Simulation summary

InBr (space group Cmcm); DFT-LDA (remark: of the electrons alone, at long wavelengths); optical index n: 3.15; n_max − n_min: 0.552
half-Heusler TiPtSn; r²SCAN+D3; theoretical E_gap: 0.99 eV
Zn2Te3O8 (space group C2/c); r²SCAN; high-frequency dielectric constant: 4.06
KB3O5 (space group P21/c); r²SCANh; unit-cell edge length a: 9.291 Å; b: 6.637 Å; lattice constant c: 21.081 Å; ∠(a, c): 94.39 deg